First-principles data

Q: What does r2SCAN give for intermetallic Ba$_{3}$Sr$_{3}$Ag$_{2}$In (P$\bar{6}$2m, #189)?
A: The zz component of the Ba electric-field-gradient tensor in its principal axis system is 2.11 ×10²¹ V/m², the EFG asymmetry parameter η at the Ba site is 0.68, the magnitude of e²qQ/h at the Ba site is 12.1 MHz, the frequency of the uppermost Ba NQR line is 6.48 MHz, the zz component of the Sr electric-field-gradient tensor in its principal axis system is 1.79 ×10²¹ V/m² and the EFG asymmetry parameter η at the Sr site is 0.37.